DFT results

Crystal, Space group, Case, Theory, Computed largest eigenvalue gap in the neighborhood of the Fermi level [eV], Computed energy separation between the highest filled and lowest empty states [eV]
triclinic MgMn4O6, "P-1, #2", -, DFT (PBEsol), 0.390, 0.390
orthorhombic KNbO3, -, -, r2SCAN meta-GGA, 2.472, 2.472
monoclinic TiSiC2, "Cm, #8", "Sb_Si defect (site 4 of 5), 10% Sb", r2SCAN+D3(BJ), 0.920, 0.000
triclinic Ge3Si, "P-1, #2", "neutral Si_Ge defect (site 1 of 3), 32-atom cell", optB88-vdW, 0.404, 0.404